Calculated properties

| formula | functional | remark | Allen-Feldman thermal conductivity at 300 K [W/(m K)] | thermal diffusivity at 300 K [mm²/s] |
|---|---|---|---|---|
| AlSiOxNy glass (Al:Si = 60:40, O:N = 92:8) | r2SCAN+rVV10 | a learned potential made the glass; this method failed its lab check; its conductivities tend to be low | 1.19 | 0.546 |
| Ta0.51Ba0.25Si0.17Zr0.07O2.005 glass | r2SCAN+rVV10 | a learned potential made the glass; this method failed its lab check; its conductivities tend to be low | 0.562 | 0.277 |
| SiCaOxNy glass (Si:Ca = 86:14, O:N = 41:59) | r2SCAN+rVV10 | a learned potential made the glass; this method failed its lab check; its conductivities tend to be low | 1.07 | 0.544 |
| B–C–N–H glass (60 at.% B, 17 at.% C, 15 at.% N and 8 at.% H, 2.468 g/cc) | r2SCAN+rVV10 | a learned potential made the glass; this method failed its lab check; its conductivities tend to be low | 1.71 | 0.708 |
| Zn0.74Si0.14In0.12O1.2 glass | r2SCAN+rVV10 | a learned potential made the glass; this method failed its lab check; its conductivities tend to be low | 0.713 | 0.276 |
| amorphous C54H46 at 1.783 g/cm³ | r2SCAN+rVV10 | a learned potential made the glass; this method failed its lab check; its conductivities tend to be low | 0.936 | 0.505 |
| amorphous In68Ga32 oxide | r2SCAN+rVV10 | a learned potential made the glass; this method failed its lab check; its conductivities tend to be low | 0.762 | 0.306 |
| C0.71Si0.29 glass (2.052 g/cc) | r2SCAN+rVV10 | a learned potential made the glass; this method failed its lab check; its conductivities tend to be low | 0.946 | 0.577 |